* HfNbZr₄Ti₂Si₈ (#6): LAK (remark: doubtful: it includes the strain energy of another functional's geometry) alloy formation enthalpy from the Pm parent compounds HfZr₂TiSi₄ and NbZr₂TiSi₄ -4.751 meV atom⁻¹